the vanadium tantalum selenide VTaSe₄ in #187 (-0.8% biaxial strain in the (0001) plane) was studied in r²SCAN, where its density of states within about 0.2 eV of the Fermi level equals 0.456 states/eV per atom, its spin polarisation near the Fermi level equals 6.62 % and its largest spin moment on one atom equals 1.116 μB. EuSiSb₂ in #156 was studied in MACE-MPA-0 (machine-learned potential), where its lowest optical phonon at the zone centre (negative if imaginary) equals 28.03 cm⁻¹. Within PBE, W₂SeTe₃ in #156 (-2.4% uniaxial strain along [11-20]) is found to have a computed smallest direct gap of 0.973 eV. Within revPBE, KLiTaNbO6 in R3 (remark: doubtful) is found to have a computed smallest direct gap of 2.707 eV. Within PBE+D3(BJ), GeSc2Se2Te2 in R-3m (at 1 GPa) is found to have a change in volume of -3.580 %. Cd₅Hg₃S₇Se in #160 (+1.5% uniaxial strain along [0001]) was studied in LDA, where its energy relative to the unstrained cell equals 1.101 meV/atom and its uniaxial stress, positive in tension equals 0.958 GPa. Within r²SCAN, the lithium cobalt niobium oxide LiCoNbO₄ in #95 (remark: doubtful: it includes the strain energy of another functional's geometry) is found to have an energy of formation of -2.23 eV per atom. Within PET-OMat-S (machine-learned potential), Sn2CSi5 in Cmm2 (-2.25% uniaxial strain along [010]) is found to have a volume of 20.5 Å³ per atom. A 2D form of hafnium titanium sulfide HfTiS₆ (-1% biaxial strain in its plane) was studied in HSE06 (remark: doubtful), where its electron affinity equals 4.86 eV. Within PET-OMat-S (machine-learned potential), BaCoSO in #63 (+1% biaxial strain in the (100) plane) is found to have a volume of 20.5 Å³ per atom. SiGe in #6 (-0.8% uniaxial strain along [010]) was studied in GFN1-xTB (tight binding), where its volume equals 23.0 Å³ per atom. the hafnium molybdenum nitride HfMo₂N₃ in #187 was studied in SCAN (remark: doubtful: it includes the strain energy of another functional's geometry), where its energy of formation equals -0.79 eV per atom. Within PBE, ZnHF in #216 is found to have a density of 4.655 g/cm³, a mean distance to the nearest neighbour of 2.147 Å, a lattice constant a of 4.958 Å and a mean distance from the Zn site to its 8 nearest neighbours of 2.147 Å. Within PBE, InBSb₂ in #115 (+1% biaxial strain in the (001) plane) is found to have a strain normal to the (001) plane of -0.828 %. the lanthanum nickel cobalt germanide LaNiCoGe₂ in #119 was studied in PET-OMat-S (machine-learned potential), where its shear modulus (Hill average) equals 48.52 GPa, its Young's modulus (Hill average) equals 125.8 GPa, its elastic constant C11 equals 170.1 GPa, its elastic constant C12 equals 63.70 GPa, its elastic constant C13 equals 80.83 GPa and its elastic constant C33 equals 138.2 GPa. Within PBEsol, BeSeO₄ in #82 (on the lattice of BeSO4) (remark: without LO-TO splitting) is found to have a top optical phonon of 871 cm⁻¹. Within PBE, MnFe₂CoNi₂ intermetallic in #10 (-0.8% uniaxial strain along [010]) is found to have a lattice constant a of 4.181 Å, a lattice constant b of 2.739 Å, a lattice constant c of 6.252 Å, a density of 8.135 g/cm³, a mean distance to the nearest neighbour of 2.459 Å and a shortest distance from Co to its first shell of neighbours of 2.482 Å. CuZr in Pm-3m was studied in EAM (force field), where its volume equals 16.7 Å³ per atom. ZnTe in Cmcm (on the lattice of MnTe) was studied in PBEsol, where its mean distance to the nearest neighbour equals 2.751 Å. Within r²SCAN, Ni₂GeSi in #31 (remark: doubtful: it includes the strain energy of another functional's geometry) is found to have an energy of formation of -0.36 eV per atom. Within MACE-MPA-0 (machine-learned potential), GeSi₂C₃ in #186 (-0.8% biaxial strain in the (11-20) plane) is found to have an energy relative to the unstrained cell of 2.034 meV/atom and a mean in-plane stress, positive in tension of -3.694 GPa. Within vdW-DF-cx, Sn3SiC4 in Amm2 (Ima2 order) (remark: doubtful: it includes the strain energy of another functional's geometry) is found to have an energy relative to the P-43m order of 33.56 meV/atom. the indium aluminum arsenide In₅AlAs₆ in #115 (at 6 GPa) was studied in PBEsol, where its mean electron mass equals 0.03 electron masses. alpha-Bi2SeO5 in Aem2 (-3% biaxial strain in the (100) plane) was studied in r2SCAN+D4, where its mean electron mass equals 0.69 electron masses.